First-principles data

r²SCAN, initial state alone run on parkerite-type Pd3Bi2Se2, element: Pd finished: mean initial-state E_B(Pd 3d5/2) = 335.91 eV, largest initial-state Pd 3d5/2 core-level shift between any two sites = 0.03 eV